Calculated properties

formula	space group	case	theory	remark	substitution energy [eV]
ThSi2-type Si2Y	I41/amd	Cd-for-Y substitution (Cd_Y), site fraction 1/18	HSE06	-	3.91
BaGa4O7	Pmn21	Cd-for-Ga substitution (Cd_Ga) (site 1 of 2), site fraction 1/16	TM	doubtful: it includes the strain energy of another functional's geometry	4.47
SrNiAl2	R-3m	Ga substituting for Al, 1 in 16	PBEsol	-	-0.22
Co4Si5	P21/m	Ir substituting for Co (site 2 of 4), 1 in 16	HSE06	-	-1.36